Calculated properties

Task: estimate the revPBE+D3(BJ) result for orthorhombic BaSrSi₂N₄ in No. 36 (remark: doubtful: it includes the strain energy of another functional's geometry).
Answer: BaSiN₂–SrSiN₂ mixing energy (Cmce endmembers as reference) 13.15 meV atom⁻¹